Calculated properties

Calculations on In4S2Se3 (C2/m) (calculated at 300 K) with r²SCAN+rVV10 yield a phonon frequency below which 50% of the heat is carried of 37 cm^-1 and a phonon frequency below which 90% of the heat is carried of 105 cm^-1.
Calculations on plutonium fluoride (PuF5) (I4/m) (calculated at 300 K) with r²SCAN+rVV10 yield a phonon frequency below which 50% of the heat is carried of 42 cm^-1 and a phonon frequency below which 90% of the heat is carried of 213 cm^-1.
Calculations on barium aluminum nitride (Ba3AlN3) (P63/m) (calculated at 600 K) with r2SCAN meta-GGA yield a phonon frequency below which 50% of the heat is carried of 34 cm^-1 and a phonon frequency below which 90% of the heat is carried of 201 cm^-1.
With r2SCAN meta-GGA, we obtain for L12 TaIr3 (Pm-3m) (at 300 K) a phonon frequency below which 50% of the heat is carried of 119 cm^-1 and a phonon frequency below which 90% of the heat is carried of 153 cm^-1.
Calculations on Co7Mo6 μ phase (calculated at 300 K) with r2SCAN meta-GGA yield a phonon frequency below which 50% of the heat is carried of 87 cm^-1 and a phonon frequency below which 90% of the heat is carried of 203 cm^-1.
Calculations on INd3S8Si2 (C2/c) (calculated at 600 K) with r2SCAN meta-GGA yield a phonon frequency below which 50% of the heat is carried of 33 cm^-1 and a phonon frequency below which 90% of the heat is carried of 154 cm^-1.
Calculations on AgAu2O4 (I41/a) (at 300 K) with r2SCAN meta-GGA yield a phonon frequency below which 50% of the heat is carried of 51 cm^-1 and a phonon frequency below which 90% of the heat is carried of 129 cm^-1.
With r2SCAN meta-GGA, we obtain for half-Heusler PdSnZr (calculated at 300 K) a phonon frequency below which 50% of the heat is carried of 73 cm^-1 and a phonon frequency below which 90% of the heat is carried of 151 cm^-1.
With r²SCAN+rVV10, we obtain for strontium lead iodide (Sr4PbI4) (C2/m) (calculated at 300 K) a phonon frequency below which 50% of the heat is carried of 22 cm^-1 and a phonon frequency below which 90% of the heat is carried of 55 cm^-1.
Calculations on strontium scandium fluoride (Sr2ScF7) (P21/c) (calculated at 300 K) with r2SCAN meta-GGA yield a phonon frequency below which 50% of the heat is carried of 50 cm^-1 and a phonon frequency below which 90% of the heat is carried of 156 cm^-1.
Calculations on strontium aluminum sulfide (SrAl2S4) (Cccm) (calculated at 600 K) with r2SCAN meta-GGA yield a phonon frequency below which 50% of the heat is carried of 86 cm^-1 and a phonon frequency below which 90% of the heat is carried of 272 cm^-1.
With r2SCAN meta-GGA, we obtain for CaAg2V4O12 (P4/nbm) (at 300 K) a phonon frequency below which 50% of the heat is carried of 49 cm^-1 and a phonon frequency below which 90% of the heat is carried of 256 cm^-1.
With r2SCAN meta-GGA, we obtain for V4Co5Sb5 (I-4) (at 300 K) a phonon frequency below which 50% of the heat is carried of 59 cm^-1 and a phonon frequency below which 90% of the heat is carried of 111 cm^-1.
Calculations on fergusonite CeNbO4 (calculated at 300 K) with r²SCAN+U yield a phonon frequency below which 50% of the heat is carried of 66 cm^-1 and a phonon frequency below which 90% of the heat is carried of 344 cm^-1.
With r2SCAN meta-GGA, we obtain for NaSmGeO4 (Pnma) (at 300 K) a phonon frequency below which 50% of the heat is carried of 51 cm^-1 and a phonon frequency below which 90% of the heat is carried of 131 cm^-1.
Calculations on titanium ruthenium oxide (TiRu7O16) (Immm) (calculated at 600 K) with r2SCAN meta-GGA yield a phonon frequency below which 50% of the heat is carried of 73 cm^-1 and a phonon frequency below which 90% of the heat is carried of 216 cm^-1.
Calculations on alpha-Hf2O9P2 (calculated at 300 K) with r2SCAN meta-GGA yield a phonon frequency below which 50% of the heat is carried of 61 cm^-1 and a phonon frequency below which 90% of the heat is carried of 139 cm^-1.
Calculations on magnesium vanadium oxide (Mg2V2O7) (C2/c) (calculated at 300 K) with r2SCAN meta-GGA yield a phonon frequency below which 50% of the heat is carried of 64 cm^-1 and a phonon frequency below which 90% of the heat is carried of 297 cm^-1.
With r2SCAN meta-GGA, we obtain for rubidium lanthanum molybdenum oxide (RbLaMo2O8) (P4/nnc) (calculated at 300 K) a phonon frequency below which 50% of the heat is carried of 50 cm^-1 and a phonon frequency below which 90% of the heat is carried of 166 cm^-1.
With r²SCAN+rVV10, we obtain for barium magnesium zirconium selenide (Ba2MgZrSe5) (Cmc21) (calculated at 300 K) a phonon frequency below which 50% of the heat is carried of 31 cm^-1 and a phonon frequency below which 90% of the heat is carried of 87 cm^-1.
Calculations on magnesium zinc oxide (Mg3ZnO4) (Cm) (calculated at 300 K) with r2SCAN meta-GGA yield a phonon frequency below which 50% of the heat is carried of 97 cm^-1 and a phonon frequency below which 90% of the heat is carried of 269 cm^-1.
Calculations on aluminum chromium vanadium oxide (AlCr2VO6) (R3) (calculated at 300 K) with r²SCAN+U yield a phonon frequency below which 50% of the heat is carried of 110 cm^-1 and a phonon frequency below which 90% of the heat is carried of 241 cm^-1.
Calculations on NdBi2O4Br (P4/mmm) (at 600 K) with r2SCAN meta-GGA yield a phonon frequency below which 50% of the heat is carried of 53 cm^-1 and a phonon frequency below which 90% of the heat is carried of 303 cm^-1.
Calculations on barium ruthenium chloride (BaRuCl6) (C2/c) (calculated at 300 K) with r²SCAN+rVV10 yield a phonon frequency below which 50% of the heat is carried of 26 cm^-1 and a phonon frequency below which 90% of the heat is carried of 56 cm^-1.